The reaction Si-N + NH3 → Si-NH2 + H-N of one molecule with one Si-N bond in amorphous SiN:H containing 20 at.% hydrogen (modeled as Si44N62H26) (attack at the Si of one SiN4 unit, 1.72 Å bond taken as typical, leaving N shared by 3 Si at 123° and 147° to this bond) was studied in r2SCAN on r2SCAN+rVV10 geometries (remark: not checked against measurements; the glass is a bond-switching model), where its reactant complex energy with respect to the isolated molecule and the empty glass equals 0.03 eV.
Within r2SCAN meta-GGA, the fcc Cu(111)/hcp Ru(0001) interface with 6.8 C atoms/nm² (from bottom to top, interface supercell of 13:12 surface cells, strain no more than 1.4%, close-packed rows 16° off those of the crystal before) (remark: an idealized interface) is found to have a Bader charge of interlayer C, averaged over atoms of -0.85 e, a shortest C-Cu contact of 1.88 Å and a shortest C-Ru contact of 1.92 Å.
Within transition-state theory on optB88-vdW//r2SCAN+rVV10, the reaction C3H9Si* + H2O → C3H10OSi + H* at a full inhibitor layer of chlorotrimethylsilane (bound by SiMe3Cl + H* → SiC3H9* + HCl; 2.5 per nm²) on amorphous HfO2 with 6.7 OH per 100 Å² of surface (1.19 nm² supercell, gas pressure 10 Pa) (remark: r2SCAN+rVV10 missed its lab check on layers' densities and losses; one patch of a glass that a learned potential made; with estimated vibrations) is found to have a log10 of the site-normalised net rate (s⁻¹) at 150 °C, parallel reactions not considered of -13.8, a log10 of the site-normalised net rate (s⁻¹) at 250 °C, parallel reactions not considered of -11.1, a log10 of the site-normalised net rate (s⁻¹) at 350 °C, parallel reactions not considered of -9.3 and a log10 of the site-normalised net rate (s⁻¹) at 450 °C, parallel reactions not considered of -7.9.
Within PBE0-D3(BJ), the gas-phase reaction Ti(OMe)3(OEt) → TiH(OMe)3 + MeCHO (remark: not checked against measurements; the saddle lies below the separated products) is found to have a HTS − H_reactants at 298 K, single step of 208.7 kJ mol⁻¹ and an activation entropy ΔS‡ at T = 298 K and p = 1 bar for a single step of -18 J/(mol K).
Within ωB97M-V/SMD//B3LYP-D4 with 12 explicit outer waters and a learned potential's vibrations, the aqueous conversion of [Mg(C2H4NO2)(H2O)4]⁺ (octahedral, singlet, ligand bound by 1 amine N and 1 carboxyl O) to [Mg(C2H4NO2)(H2O)5]⁺ (octahedral, singlet, ligand bound by 1 carboxyl O) (balanced by liquid water; ligand, in any protonation state: glycinate) (remark: not checked against measurements; unsure by about 10 kJ/mol) is found to have a ΔG°(25 °C) of 24.0 kJ mol⁻¹.
Within HSE06 + Boltzmann transport with a constant relaxation time, tetragonal B2Mo3 (space group P4/mbm, No. 127) (after r2SCAN structural relaxation) (remark: the same calculation in r2SCAN missed its lab check on Hall coefficients for a constant mean free path) is found to have a weak-field ordinary Hall coefficient at 295 K with the magnetic field along the a axis of -1.02 ×10⁻¹⁰ m³/C, an ordinary part of the weak-field Hall coefficient at 295 K for H//c (RH < 0 if electron-like) of -2.36 ×10⁻¹⁰ m³/C and a low-field ordinary Hall constant at 295 K, averaged over field directions (positive if hole-like) of -1.47 ×10⁻¹⁰ m³/C.
The reaction SiH3CH3(g) → SiH2CH3* + H* (dissociative adsorption) at two neighbouring atoms of a step's edge (bare Si and bare Si) on Si(001)-(2×1) with SB steps lacking rebonded edge atoms and H passivation away from the reaction site (lateral cell area of 4.73 nm²) was studied in rev-vdW-DF2//r2SCAN+rVV10 (remark: not checked against measurements), where its adsorption energy of the reactant before it reacts (negative values mean binding) equals -0.47 eV and its product energy referenced to the separated reactants equals -2.38 eV.
Within r2SCAN meta-GGA, the Σ3 (112)[1-10] symmetric tilt CSL boundary in CsCl-type IrAl with Al substituted by Ti (solute at the Al site with the most free volume, 1 atom per 0.88 nm²) (remark: not checked against measurements) is found to have an energy change on moving the solute from a substitutional site in bulk IrAl to the segregation site of -0.29 eV.
Within LDA on r2SCAN+rVV10 geometries, a freestanding (001)-oriented film of θ-phase Al2O3 (C2/m, 6 cation layers thick) (3 HF adsorbed per side per 34 Å², (2×1) surface unit cell, indices of the 11.8 × 2.9 × 5.6 Å bulk cell) (remark: not checked against measurements; some molecules are loosely bound and turn easily; sensitive to the arrangement of H) is found to have a magnitude of the vacuum-level step across the film of 0.01 eV.
Within a collision-limit estimate on ωB97M-V//PBE0-D3(BJ), the gas-phase reaction InPh3 → InPh2 + Ph (remark: not checked against measurements) is found to have an upper limit of log10 k∞ (k∞ in s⁻¹) at 200 °C of -14.8, an upper limit of log10 k∞ (k∞ in s⁻¹) at 300 °C of -8.6 and an upper limit of log10 k∞ (k∞ in s⁻¹) at 400 °C of -4.3.
Within r2SCAN-D4//ωB97X-D3(BJ), the reaction SO2H2(g) + e⁻ → HSO2⁻(g) + H(g) (remark: not checked against measurements) is found to have a 0 K thermochemical threshold energy of 0.46 eV.
the gas-phase dissociative electron attachment e⁻ + ZrMe4 → ZrMe3 + CH3⁻ was studied in PBE0-D3(BJ)//ωB97X-D3(BJ) (remark: not checked against measurements), where its 0 K thermochemical threshold energy equals 3.19 eV.